DFT results

HBr-covered AlN(10-10) (3.2 HBr/nm², initially bare), 0.93 nm^2 surface supercell
functional: r²SCAN+rVV10
remark: from a provisional projection
mean H-N ICOHP (added H bonded to 1 N): -8.52 eV
mean H-N bond order ICOBI (added H bonded to 1 N): 0.83